Computed values

HSE predicts that a 2D form of GeSSe (-2.4% uniaxial strain in its plane, at right angles to a shortest lattice vector) has a computed direct gap Eg,dir of 1.363 eV. LDA gives Sr2HfSnO6 (space group P4/m) (remark: doubtful) an electron band mass of 0.47 m_0. HSE gives TiSi2O6 (space group C2) a computed direct gap Eg,dir of 5.969 eV. MACE-MPA-0 (machine-learned potential) predicts that indium gallium aluminum nitride (InGa2Al3N6) (space group Cm) (at 16 GPa) has a volume of 10.9 Å3/atom. PET-OMAD-S (machine-learned potential) predicts that Sn2Pb2Se3Te (space group P4/mmm) has a Hill shear modulus of 21.95 GPa, a Young's modulus (Voigt–Reuss–Hill average) of 57.51 GPa, a single-crystal elastic constant C11 of 128.5 GPa, a single-crystal elastic constant C12 of 11.42 GPa, a single-crystal elastic constant C13 of 11.64 GPa and a single-crystal elastic constant C33 of 128.0 GPa. LDA predicts that Ga2PAs (space group P3m1) has an electron band mass of 0.17 m_0. GGA-PBE predicts that scandium copper sulfide (ScCuS2) (space group P3m1) (at 6 GPa) has a lowest zone-centre optic mode frequency (negative when imaginary) of 111.5 cm^-1, an average high-frequency dielectric constant of 10.80 and a zero-frequency electronic refractive index (directional average) of 3.286. GFN1-xTB (tight binding) predicts that Chevrel-phase Mo6SnS8 (+1.6% uniaxial strain along [0001]) has an electronic density of states near the Fermi level (within about 0.4 eV) of 0.599 states/eV per atom, a strain energy Es of 2.423 meV atom⁻¹ and a stress along the uniaxial loading direction (positive for tension) of 2.599 GPa. GGA-PBE gives Cr2WMoN4 (space group P3m1) (remark: doubtful) an electronic density of states near the Fermi level (within about 0.4 eV) of 0.603 states/eV per atom. MACE-MPA-0 (machine-learned potential) predicts that silver copper tin antimonide (Ag6Cu6Sn3Sb) (space group Pmm2) (-3% biaxial strain in the (001) plane) has a strain energy Es of 7.588 meV atom⁻¹ and an average in-plane normal stress (+ tensile, − compressive) of -2.317 GPa. r²SCAN predicts that copper zinc scandium selenide (CuZn2ScSe4) (space group I-42m) (remark: doubtful: it includes the strain energy of another functional's geometry) has an E_form of -0.98 eV/atom. GGA-PBEsol predicts that cadmium mercury sulfide (CdHgS2) (space group P3m1) (+1.6% biaxial strain in the (10-10) plane) has a volume of 25.5 Å3/atom.